Calculated properties

crystal & case & theory & remark & change in ionization potential relative to the bare film (from the bulk VBM, averaged over both surfaces) [eV] \\
\hline
slab model of the monoclinic Hf$_{0.5}$Zr$_{0.5}$O$_{2}$ (110) surface (P21/c, free-standing, 8 cation layers) & Hf and Zr in alternate planes, with 3 H2O taken up on each face per 38 Å² cell & one-shot HSE06 on r²SCAN+rVV10 orbitals and geometries & not checked against measurements; sensitive to the arrangement of H & 0.04 \\
free-standing (100) slab of polar orthorhombic (Pca21) ZrO$_{2}$ with 6 cation layers & polar axis c, with 2 × (O replaced by NH) on each face per 26 Å² cell & one-shot HSE06 on r²SCAN+rVV10 orbitals and geometries & not checked against measurements; sensitive to the arrangement of H & -1.86 \\
slab model of the monoclinic HfO$_{2}$ (111) surface (P21/c, free-standing, 5 cation layers) & with 4 HF taken up on each face per 49 Å² cell & one-shot HSE06 on r²SCAN+rVV10 orbitals and geometries & not checked against measurements; sensitive to the arrangement of H & 0.48 \\
isolated slab of 6 cation layers cleaved from bulk rutile TiO$_{2}$ (P42/mnm) along the (100) plane & 2×2 cell, with 3 HF taken up on each face per 54 Å² cell & one-shot HSE06 on r²SCAN+rVV10 orbitals and geometries & not checked against measurements; sensitive to the arrangement of H & -0.06 \\